CdCs₂GeTe₄ [I4̄2m]
functional: DFT-HSE06
effective mass of electrons: 0.44 m_0

PbCs₂Cl₂At₂ [I4/mmm]
functional: DFT-HSE06
effective mass of electrons: 0.34 m_0

Au₄K₄Se₇S [Imm2]
functional: DFT-PBEsol
effective mass of electrons: 0.63 m_0

PbIrNb [F4̄3m]
functional: DFT-r2SCAN
effective mass of electrons: 0.26 m_0

CrInS₃ [Cmc2₁]
functional: rVV10
effective mass of electrons: 1.04 m_0

SrNaAs [F4̄3m]
functional: optB88-vdW
effective mass of electrons: 0.17 m_0

BaSbO3 [C2/m]
functional: rVV10
remark: doubtful
effective mass of electrons: 0.28 m_0

CaSrGeO₄ [Cmcm]
functional: DFT-r2SCAN
effective mass of electrons: 0.42 m_0

CoScCs₂Br₆ [P3̄m1]
functional: DFT-r2SCAN
effective mass of electrons: 0.87 m_0

MnLiNaI₃Br [P1]
functional: r²SCAN+rVV10
remark: doubtful
effective mass of electrons: 3.94 m_0

As₄Se₃SBr₄ [Cm]
functional: r²SCAN+D3(BJ)
effective mass of electrons: 0.47 m_0

PtS2 [R-3m], sheet, 1 layer
functional: HSE06+D3
effective mass of electrons: 0.36 m_0

Sn₃HfCd₄O₁₂ [P1̄]
functional: DFT-PBEsol
effective mass of electrons: 0.20 m_0

PtHfS₃Se [Pm], two-dimensional structure, 1 layer thick
functional: HSE03
effective mass of electrons: 0.37 m_0

HfGaAlMgO₆ [R3]
functional: r²SCAN-L
effective mass of electrons: 0.43 m_0

Pb₂MgS₂Se [P3m1]
functional: DFT-r2SCAN
effective mass of electrons: 0.29 m_0